r²SCAN+U predicts that Cu3B7O13I [No. 219] has an electrons per atom (filled shells, Cu 3d) of 9.2, a band centre from the valence band top (filled shells, Cu 3d) of -4.45 eV, an electrons per atom (filled shells, B 2p) of 1.1, a band centre from the valence band top (filled shells, B 2p) of -6.91 eV, an electrons per atom (filled shells, O 2p) of 4.9 and a band centre from the valence band top (filled shells, O 2p) of -4.77 eV. r2SCAN gives CaY3Ir [No. 11] an electrons per atom (filled shells, Y 4d) of 2.1, a band centre from the Fermi level (filled shells, Y 4d) of -1.65 eV, an electrons per atom (filled shells, Ir 5d) of 8.1 and a band centre from the Fermi level (filled shells, Ir 5d) of -2.81 eV. r2SCAN gives LaIrPdGe2 [No. 129] a volume of 19.0 Å³ per atom. r2SCAN gives Ni15GaSi4 [No. 123] a mean Bader charge (Ni) of -0.15 e, a mean Bader charge (Ga) of 0.46 e and a mean Bader charge (Si) of 0.46 e. r2SCAN predicts that the 121Sb Mössbauer spectrum of Ba3Pb2SbO9 [No. 2] has an isomer shift against InSb (Sb) of 6.47 mm/s and a quadrupole coupling (Sb) of -0.36 mm/s. r2SCAN gives Ti2Fe2CoRhAl2 [No. 115] an energy above hull of 8 meV/atom, a cohesive energy of 5.10 eV/atom and a density of 7.03 g/cm³. r²SCAN+rVV10 predicts that Ba2CaSnS4 [P2/m] has a bulk over shear modulus of 1.86, a longitudinal sound speed of 4.68 km/s, a transverse sound speed of 2.62 km/s, a mean sound speed of 2.92 km/s, a Debye temperature of 286 K and a minimum lattice thermal conductivity of 0.60 W/(m K). r2SCAN predicts that Cs4PbMg3F12 [R-3m] has a distance to the next valence band of 1.16 eV. r2SCAN predicts that YSc2Cu2Ga2 [R-3m] has a unscreened plasma energy of free electrons of 2.17 eV, a least unscreened plasma energy over polarisations of 1.83 eV, a lowest plasmon of 13.44 eV, a plasmonic quality −ε1/ε2 at 633 nm of 0.01, a sunlight absorbed by an opaque piece of 46 % and a daylight through a 10 nm film of 29 %. r2SCAN gives CoCuZnGa [No. 99] a largest spin moment within a sphere of 1.14 μB. r2SCAN gives Sr2AgIn4Al3 [P-4m2] an interband ε2 (0.5 eV) of 32, an interband ε2 (0.75 eV) of 30, an interband ε2 (1 eV) of 25, an interband ε2 (1.25 eV) of 23, an interband ε2 (1.5 eV) of 26 and an interband ε2 (2 eV) of 27. r²SCAN+rVV10 shifted to the HSE06 gap gives CsNpGeI6 [No. 5] an onset of direct absorption at 1 per μm of 3.39 eV, a calculated onset above band gap of 0.19 eV, an onset of direct absorption at 10 per μm of 3.89 eV, a direct absorption at 589 nm of 0.00 per μm and an efficiency of an ideal solar cell 0.5 μm thick by direct absorption of 1.2 %.